## Fr2K2OBrCl in I4mm
rSCAN results
Fr2K2OBr2–Fr2K2OCl2 mixing energy (I4/mmm endmembers as reference): 1.581 meV atom⁻¹